Within HSE, BiSbOS2 (Cm) (remark: doubtful: it includes the strain energy of another functional's geometry) is found to have a formation energy referenced to the C2/m phases of Bi2OS2 and Sb2OS2 of -1.701 meV atom⁻¹.